First-principles data

DFT (r2SCAN) run on rocksaline MgMoN₂, +2.4% biaxial strain in the (11-20) plane finished: strain energy E_s = 19.19 meV per atom, average in-plane stress (σ_xx + σ_yy)/2 (tensile > 0) = 13.00 GPa
rVV10 run on NbPd₂ in Immm, -3% biaxial strain in the (100) plane, other dimensions held finished: electronic density of states near the Fermi level (within about 0.2 eV) = 0.619 states/eV per atom, ⟨v_F⟩ = 5.124 10⁵ m/s, strain energy E_s = 45.24 meV per atom, average in-plane stress (σ_xx + σ_yy)/2 (tensile > 0) = -15.82 GPa
DFT-PBEsol run on NbO₆ScSr₂ in Fm-3m finished: static relative permittivity = 235.2
DFT (r2SCAN) run on iron palladium in I4₁/amd, +0.5% biaxial strain in the (001) plane finished: electronic density of states near the Fermi level (within about 0.2 eV) = 0.901 states/eV per atom, ⟨v_F⟩ = 3.152 10⁵ m/s, spin polarization P close to the Fermi level = -72.38 %, largest atomic spin magnetic moment = 3.278 μB, strain energy E_s = 0.346 meV per atom, average in-plane stress (σ_xx + σ_yy)/2 (tensile > 0) = 0.912 GPa; vs experiment: unstrained FePd (P4/mmm): ordered moment 2.9 μB (for Fe, neutron diffraction)
RS-DDH run on hydrogen in Pa-3, at 2 GPa finished: calculated direct gap E_g,dir = 14.56 eV; vs experiment: H2 (solid, P63/mmc) at ambient pressure: band gap 15.0 eV (solid molecular hydrogen)
hybrid DFT (HSE06) run on Li2InRhO4 in P2/m finished: formation enthalpy = -1.56 eV atom⁻¹
HSE12s run on Cd₅Ni₄Pd₂Zn in I4/mmm, at 1.5 GPa finished: volume = 14.9 Å³/atom
hybrid DFT (HSE06) run on Au₄BiIn₄Sb₃ in P-43m finished: calculated electronic band gap = 0.00 eV
PET-OMat-S+D3(BJ) (machine-learned potential) run on K2PbSeTe in P21/m finished: volume = 40.0 Å³/atom
HSEsol run on Ta2NiIrPt2Zn2 in C222 finished: calculated electronic band gap = 0.00 eV
DFT (r2SCAN) run on AsLa₄PSb₂ in P2/m, +1% uniaxial strain along [001] (remark: without LO-TO splitting) finished: highest-frequency Γ mode without LO–TO splitting = 204 cm^-1
r²SCAN+D3(BJ) run on HfZrTi2S8 in P3m1, -3% uniaxial strain along [11-20] finished: strain energy E_s = 8.869 meV per atom, uniaxial stress (+ tensile, − compressive) = -4.652 GPa
r²SCAN+D3(BJ)-ATM run on Cs₂LaLuS₄ in P-3m1 finished: formation enthalpy = -2.19 eV atom⁻¹
SevenNet-l3i5 (machine-learned potential) run on AgHgLiS₄Si in I-4, on the lattice of AgLiHgSiSe4 (remark: without LO-TO splitting) finished: highest-frequency Γ mode without LO–TO splitting = 418 cm^-1
DFT (r2SCAN) run on CIn₂OV₄ in P-3m1 finished: intrinsic resistivity at 300 K = 63.0 micro-ohm cm
DFT-PBEsol run on In₂O₆SnZn in R3, +1.2% uniaxial strain along [0001] (remark: doubtful) finished: direction-averaged optical dielectric constant = 5.014, direction-averaged n(0) = 2.239
hybrid DFT (HSE06) run on BrCaNSr in R3m finished: calculated electronic band gap = 3.23 eV
OFR2 run on GaInP₂ in P3m1, at 1.5 GPa finished: volume = 22.2 Å³/atom
PBEsol+SOC run on ScAgZnAl in F-43m finished: lowest q = 0 optical phonon frequency ν_opt (minus sign if imaginary) = 121.0 cm^-1
DFT (r2SCAN) run on WZnAl2 in I-4m2, +2% biaxial strain in the (001) plane, other dimensions held (remark: without LO-TO splitting) finished: highest-frequency Γ mode without LO–TO splitting = 334 cm^-1
rev-vdW-DF2 run on As₂GeRb₂ in Ibam finished: hole effective mass m_h* harmonically averaged over directions = 0.901 m_0
r²SCAN+rVV10 run on Cs2SnPbSb2 in Pm finished: ΔH_mix relative to CsSnSb (P3m1) and CsPbSb (P3m1) = 0.950 meV per atom
hybrid DFT (HSE06) run on AuHf₂W in Cmmm finished: volume = 19.0 Å³/atom
GFN1-xTB (tight binding) run on S₂Se₄TiZr₂ in C2/m, +2.25% biaxial strain in the (010) plane (remark: doubtful: it relaxed to a cell whose proportions differ from the given one's by over 8%) finished: volume = 21.9 Å³/atom